Calculations on hcp Ag (P63/mmc, No. 194) (biaxially strained by -3.6% in the (0001) plane) with GFN1-xTB (tight binding) yield a lowest optical phonon frequency at Γ (imaginary shown as negative) of 48.90 cm⁻¹.

With PBEsol, we obtain for MgHgSe2 (Pm, No. 6) (biaxially strained by +1% in the (001) plane) a longest center-to-vertex distance in the Mg coordination polyhedron of 2.592 Å and a strain along the (001) plane normal of -0.983 %.

Calculations on RuNiAl2 (P4/mmm, No. 123) (+1.6% biaxial strain in (001), no Poisson relaxation) with PBEsol yield a lowest optical phonon frequency at Γ (imaginary shown as negative) of 156.8 cm⁻¹.

With PET-OMat-S (machine-learned potential), we obtain for NbSiC2 (P63mc) a volume of 12.5 Å^3/atom.

Calculations on PbMg5S3Se3 (Cm) (at 4 GPa) with MS2 (remark: doubtful) yield a mh* (harmonic average over directions) of 1.298 m0.

With Stillinger-Weber (force field), we obtain for CdHgTe2 (P3m1, No. 156) a Voigt–Reuss–Hill shear modulus of 17.09 GPa, an aggregate Young's modulus Y (VRH) of 45.22 GPa, a stiffness matrix element C11 of 66.65 GPa, a stiffness matrix element C12 of 31.96 GPa, a stiffness matrix element C13 of 28.84 GPa and a stiffness matrix element C33 of 69.63 GPa.

With optB86b-vdW, we obtain for a 2D form of GeSb2Se4 (+1.2% in-plane biaxial strain) (remark: doubtful) a work function of 5.11 eV.

Calculations on Hf3Fe6Sn2C (P-3m1, No. 164) with LAK yield an E_form of 0.68 eV atom⁻¹.